PBEsol gives Sn4Te3Se (Pm-3m, #221) a volume of 29.8 Å³ per atom. HISS predicts that the (100) surface of CoNi4 (I4/m) (8.2 Å film) (remark: doubtful: the cells may be in different spin or electronic states, so their differences needn't come from the stated change) has a density of states within about 0.2 eV of the Fermi level of 0.221 states/eV per atom, a spin polarisation near the Fermi level of 3.62 % and a largest spin moment on one atom of 2.486 μB. r2SCAN+rVV10 gives MnNiP (P4/nmm, #129) a net magnetic moment of 1.24 μB per atom. MACE-MPA-0 (machine-learned potential) gives Ni7Cu2 (P-62m, #189) (remark: without LO-TO splitting) a highest zone-center phonon frequency of 276 cm⁻¹.